Computed values

trigonal CsNaCeBr$_6$ in P$\bar{3}$1c / r²SCAN with spin–orbit coupling / valence spin splitting 0.00 meV / valence spin splitting coefficient α 0.00 eV Å / conduction spin splitting 0.00 meV / conduction spin splitting coefficient α 0.00 eV Å
triclinic Rb$_2$AuSbBr$_6$ in P1 / r²SCAN+rVV10 / energy above hull 62 meV/atom / cohesive energy 2.80 eV/atom / density 4.58 g/cm³ / formation energy with spin-orbit coupling -1.067 eV/atom
Sc2TeO6 in P42/mnm / hybrid DFT (HSE06) / calculated least direct gap 4.35 eV / calculated band gap with spin-orbit coupling 4.35 eV / calculated least direct gap with spin-orbit coupling 4.35 eV
monoclinic Bi$_2$HgO$_4$ in C2/m / r²SCAN+rVV10 / mean electron mass 0.77 electron masses